orthorhombic Na2MoO4 (sodium molybdate) [#62] was studied in DFT-HSE06, where its calculated smallest valence-to-conduction band separation at the same k-point equals 6.01 eV and its calculated E_gap with SO coupling equals 5.97 eV. Experimentally, Na2MoO4 (Fd-3m) has an optical gap of 4.57 eV (absorption edge from [F(R)hv]^2 plot, UV-Vis diffuse reflectance).
Ba7SrPb6Ti2O24 [R32] was studied in DFT-HSE06, where its calculated E_gap with SO coupling equals 1.90 eV, its density equals 7.85 g cm⁻³ and its energy relative to competing phases equals 28 meV atom⁻¹.